DFT results

crystal, symmetry, method, total magnetic moment per atom [μB/atom]
GaGeRuO6, P42nm, r2SCAN, 0.0
HgPt2Se3, P-3m1, r2SCAN, 0.0